Q: What does r²SCAN on r²SCAN+rVV10 geometries give for a C atom (in a molecule with no bond to the surface; bonded to 3 H and C; one of 4 alike) of intact adsorbed Si(OEt)4 on α-cristobalite SiO2(101) surface with 2.4 OSi(CH3)3 and 2.4 OH groups per nm² (surface coverage 0.61 nm⁻²) (remark: one of several forms of this termination)?
A: The net Bader charge of the carbon atom in the ground state is 0.00 e, the C Bader charge (core-hole state, incl. hole charge) is -1.13 e, the Bader electrons gained by the adsorbate upon core-hole creation (overestimates the charge transfer) is 0.06 and the full span of initial-state C 1s XPS shifts within the set of like atoms (highest − lowest) is 0.39 eV.

Task: estimate the r²SCAN on r²SCAN+rVV10 geometries result for a C atom (in a molecule with no bond to the surface; bonded to 3 H and Si; one of 3 alike) of intact adsorbed SiMe3(NMe2) on (0001) surface of ruthenium with every fcc hollow occupied by one hydrogen atom (surface coverage 0.99 nm⁻²) (remark: the hole is probably overscreened in this small cell).
Answer: C Bader charge (core-hole state, incl. hole charge) -1.42 e and Bader electrons gained by the adsorbate upon core-hole creation (overestimates the charge transfer) 0.21

Q: What does r²SCAN on r²SCAN+rVV10 geometries give for a C atom (bonded to H and 2 C; one of 3 alike) of intact adsorbed In(acac)3 on hydroxylated α-Al2O3(0001), with 15.3 bridging OH per nm² (coverage 0.73 per nm²)?
A: The net Bader charge of the carbon atom in the ground state is 0.10 e, the C Bader charge (core-hole state, incl. hole charge) is -1.26 e, the Bader electrons gained by the adsorbate upon core-hole creation (overestimates the charge transfer) is 0.10 and the full span of initial-state C 1s XPS shifts within the set of like atoms (highest − lowest) is 0.07 eV.

Task: estimate the r²SCAN on r²SCAN+rVV10 geometries result for a C atom (in C12H29N3Ta; bonded to 3 H and C; one of 7 alike) of the adsorbed product of the step O-H* + Ta(NtBu)(NEt2)3 → O-Ta(NtBu)(NEt2)2* + HNEt2 on hydroxylated (-111) surface of monoclinic HfO2 with 2.3 terminal and 2.3 bridging OH groups per nm² (surface coverage 0.76 nm⁻²) (remark: the product may have lower forms).
Answer: net Bader charge of the carbon atom in the ground state -0.01 e, C Bader charge (core-hole state, incl. hole charge) -1.10 e, Bader electrons gained by the adsorbate upon core-hole creation (overestimates the charge transfer) 0.11 and full span of initial-state C 1s XPS shifts within the set of like atoms (highest − lowest) 0.59 eV